[transition-state theory on r²SCAN+rVV10] one adsorbed Sn atom on the bare (110) surface of InAs (remark: this method missed its lab check on barriers; the adatom is metastable, as it's lower once it enters or rearranges the surface): per-path rate constant for hopping in the direction with the second-lowest barrier at 25 °C = 0.0016 s⁻¹, per-path rate constant for hopping in the direction with the second-lowest barrier at 100 °C = 1.7 s⁻¹, per-path rate constant for hopping in the direction with the second-lowest barrier at 250 °C = 4500 s⁻¹, per-path rate constant for hopping in the direction with the second-lowest barrier at 400 °C = 360000 s⁻¹
[transition-state theory on PBEsol with r²SCAN+rVV10's prefactor] one adsorbed Y atom on the bare (101̄0) surface of AlN (remark: the same calculation in r2SCAN+rVV10 missed its lab check on barriers): per-path rate constant for hopping in the direction with the second-lowest barrier at 25 °C = 8.3e-35 s⁻¹, per-path rate constant for hopping in the direction with the second-lowest barrier at 100 °C = 2.5e-25 s⁻¹, per-path rate constant for hopping in the direction with the second-lowest barrier at 250 °C = 1.6e-14 s⁻¹, per-path rate constant for hopping in the direction with the second-lowest barrier at 400 °C = 1.5e-08 s⁻¹